DFT results

Calculations on a (110)-cut slab of MoMnAs (approximately 8 Å thick, indexed in the unit cell of the ordered structure) with PBEsol+DMFT yield a maximum PM-phase persistent d-shell moment of 1.288 Bohr magnetons, a largest instantaneous d-shell magnetic moment of 2.353 Bohr magnetons and a quasiparticle mass enhancement of 1.949.
Calculations on Ti₆C₃O₂ (C2/m, monoclinic) with PBEsol+DMFT yield a maximum PM-phase persistent d-shell moment of 0.068 Bohr magnetons, a largest instantaneous d-shell magnetic moment of 1.535 Bohr magnetons and a quasiparticle mass enhancement of 1.160.
With PBEsol+DMFT, we obtain for the (001) surface plane of TiMnO₄ (P2/c, monoclinic) (4.9 Å slab) (remark: not the ground state) a maximum PM-phase persistent d-shell moment of 2.883 Bohr magnetons and a largest instantaneous d-shell magnetic moment of 3.100 Bohr magnetons.
Calculations on an O_N center (site 3 of 5) in Nb₅V₃C₃N₅ (P3m1, trigonal) (20% O-doped) with PBEsol+DMFT yield a maximum PM-phase persistent d-shell moment of 0.215 Bohr magnetons and a largest instantaneous d-shell magnetic moment of 1.740 Bohr magnetons.
Calculations on V₂MoS₆ (C2/m, monoclinic) with PBEsol+DMFT yield a maximum PM-phase persistent d-shell moment of 0.189 Bohr magnetons, a largest instantaneous d-shell magnetic moment of 1.779 Bohr magnetons and a quasiparticle mass enhancement of 1.192.
Calculations on a (110)-cut slab of FeP₄ (ca. 9 Å thick) with PBEsol+DMFT yield a maximum PM-phase persistent d-shell moment of 0.017 Bohr magnetons and a largest instantaneous d-shell magnetic moment of 1.555 Bohr magnetons.
With PBEsol+DMFT, we obtain for RuPdAl₂ (Cmmm, orthorhombic) a maximum PM-phase persistent d-shell moment of 0.059 Bohr magnetons, a largest instantaneous d-shell magnetic moment of 1.345 Bohr magnetons and a quasiparticle mass enhancement of 1.037.
With PBEsol+DMFT, we obtain for a Pt_Ru center in RuO₂ (Pa-3, cubic) (on 1 of 8 sublattice sites) a maximum PM-phase persistent d-shell moment of 0.985 Bohr magnetons and a largest instantaneous d-shell magnetic moment of 1.912 Bohr magnetons.
Calculations on TaNb₂Al (P4/mmm, tetragonal) with PBEsol+DMFT yield a maximum PM-phase persistent d-shell moment of 0.104 Bohr magnetons, a largest instantaneous d-shell magnetic moment of 1.749 Bohr magnetons and a quasiparticle mass enhancement of 1.085.
Calculations on a Nb_Fe center in FeSn₂ (I4/mcm, tetragonal) (on 1 of 8 sublattice sites) with PBEsol+DMFT (remark: not the ground state) yield a maximum PM-phase persistent d-shell moment of 1.740 Bohr magnetons and a largest instantaneous d-shell magnetic moment of 2.265 Bohr magnetons.
Calculations on the (001) surface of W2Mo (Cmcm) (11.1 Å film) with PBEsol+DMFT yield a maximum PM-phase persistent d-shell moment of 0.113 Bohr magnetons, a largest instantaneous d-shell magnetic moment of 1.771 Bohr magnetons and a quasiparticle mass enhancement of 1.037.
Calculations on the (100) surface plane of TaFeSi (Pnma, orthorhombic) (12.2 Å slab) with PBEsol+DMFT (remark: doubtful: the result may owe much to the strain of another method's geometry) yield a maximum PM-phase persistent d-shell moment of 1.489 Bohr magnetons, a largest instantaneous d-shell magnetic moment of 2.173 Bohr magnetons and a quasiparticle mass enhancement of 1.982.
Calculations on an In_Al center (11-fold site) in epsilon-Fe₅Al₈ (on 1 of 16 sublattice sites) with PBEsol+DMFT yield a maximum PM-phase persistent d-shell moment of 1.590 Bohr magnetons and a largest instantaneous d-shell magnetic moment of 2.180 Bohr magnetons.
Calculations on a (010)-cut slab of IrCo (~8 Å slab cut parallel to {0001} of the hexagonal parent structure, with Pt occupying the outermost Co sites) with PBEsol+DMFT yield a maximum PM-phase persistent d-shell moment of 0.592 Bohr magnetons, a largest instantaneous d-shell magnetic moment of 1.581 Bohr magnetons and a quasiparticle mass enhancement of 1.383.
Calculations on a Sb_S center (site 1 of 4) in Nb₂MoVS₈ (P-6m2, hexagonal) (12.5% Sb-doped) with PBEsol+DMFT yield a maximum PM-phase persistent d-shell moment of 0.541 Bohr magnetons and a largest instantaneous d-shell magnetic moment of 1.831 Bohr magnetons.
Calculations on Tl2LiMnH6 (P-3m1) with PBEsol+DMFT yield a maximum PM-phase persistent d-shell moment of 2.242 Bohr magnetons and a largest instantaneous d-shell magnetic moment of 2.570 Bohr magnetons.
With PBEsol+DMFT, we obtain for a neutral Se vacancy in KCrSeTe (R3m) (28-atom cell) a maximum PM-phase persistent d-shell moment of 3.904 Bohr magnetons and a largest instantaneous d-shell magnetic moment of 4.033 Bohr magnetons.
Calculations on HoCoIn₅ (P4/mmm, tetragonal) with PBEsol+DMFT yield a maximum PM-phase persistent d-shell moment of 0.115 Bohr magnetons and a largest instantaneous d-shell magnetic moment of 1.371 Bohr magnetons.
With PBEsol+DMFT, we obtain for Fe₂NiB (Pnma, orthorhombic) a maximum PM-phase persistent d-shell moment of 1.011 Bohr magnetons, a largest instantaneous d-shell magnetic moment of 2.005 Bohr magnetons and a quasiparticle mass enhancement of 2.228.
With PBEsol+DMFT, we obtain for a vanadium atom occupying a Mn lattice site in ScHfMn₄ (F-43m, cubic) (on 1 of 16 sublattice sites) a maximum PM-phase persistent d-shell moment of 0.692 Bohr magnetons and a largest instantaneous d-shell magnetic moment of 2.153 Bohr magnetons.
With PBEsol+DMFT, we obtain for a Fe_Co center in CoPt₄ (I4/mmm, tetragonal) (on 1 of 5 sublattice sites) a maximum PM-phase persistent d-shell moment of 2.851 Bohr magnetons and a largest instantaneous d-shell magnetic moment of 3.021 Bohr magnetons.
Calculations on a Bi_Ca center in CaV₂O₅ (P2₁/m, monoclinic) (on 1 of 4 sublattice sites) with PBEsol+DMFT yield a maximum PM-phase persistent d-shell moment of 1.212 Bohr magnetons and a largest instantaneous d-shell magnetic moment of 1.726 Bohr magnetons.
Calculations on a neutral Ge interstitial in Ca3PdGe3 (Cmcm) (28-atom cell) with PBEsol+DMFT yield a maximum PM-phase persistent d-shell moment of 0.004 Bohr magnetons and a largest instantaneous d-shell magnetic moment of 0.656 Bohr magnetons.
With PBEsol+DMFT, we obtain for Rb2CoS2 (Ibam) (remark: not the ground state) a maximum PM-phase persistent d-shell moment of 2.826 Bohr magnetons and a largest instantaneous d-shell magnetic moment of 2.863 Bohr magnetons.
With PBEsol+DMFT, we obtain for a neutral Ba_Y center in BaYMn₄P₄ (P4/mmm, tetragonal) (cell size N_atoms = 40) a maximum PM-phase persistent d-shell moment of 1.754 Bohr magnetons and a largest instantaneous d-shell magnetic moment of 2.515 Bohr magnetons.
Calculations on the (010) surface plane of CoCu₂Al (C2/m, monoclinic) (4.0 Å slab) with PBEsol+DMFT yield a maximum PM-phase persistent d-shell moment of 1.215 Bohr magnetons, a largest instantaneous d-shell magnetic moment of 1.661 Bohr magnetons and a quasiparticle mass enhancement of 3.132.
With PBEsol+DMFT, we obtain for hexagonal Mn3Ge (P63/mmc) a maximum PM-phase persistent d-shell moment of 3.061 Bohr magnetons and a largest instantaneous d-shell magnetic moment of 3.352 Bohr magnetons.
Calculations on a Ti_Hf center (6-fold site) in Hf₂Rh (Fd-3m, cubic) (on 1 of 16 sublattice sites) with PBEsol+DMFT yield a maximum PM-phase persistent d-shell moment of 0.151 Bohr magnetons and a largest instantaneous d-shell magnetic moment of 1.565 Bohr magnetons.
With PBEsol+DMFT, we obtain for the (11-20) surface plane of FeNiGe (P6₃/mmc, hexagonal) (8.0 Å slab) (remark: not the ground state) a maximum PM-phase persistent d-shell moment of 2.285 Bohr magnetons and a largest instantaneous d-shell magnetic moment of 2.576 Bohr magnetons.
Calculations on a Ta_Hf center in Hf₂Co₃NiSi₄ (P-4m2, tetragonal) (on 1 of 8 sublattice sites) with PBEsol+DMFT yield a maximum PM-phase persistent d-shell moment of 0.331 Bohr magnetons and a largest instantaneous d-shell magnetic moment of 1.361 Bohr magnetons.
With PBEsol+DMFT, we obtain for Ti4Nb4Ir (I4/mmm) a maximum PM-phase persistent d-shell moment of 0.172 Bohr magnetons, a largest instantaneous d-shell magnetic moment of 1.752 Bohr magnetons and a quasiparticle mass enhancement of 1.152.
With PBEsol+DMFT, we obtain for a Ni_Bi center in rhombohedral double perovskite Ba₂BiTaO₆ (on 1 of 4 sublattice sites) a maximum PM-phase persistent d-shell moment of 1.896 Bohr magnetons and a largest instantaneous d-shell magnetic moment of 1.924 Bohr magnetons.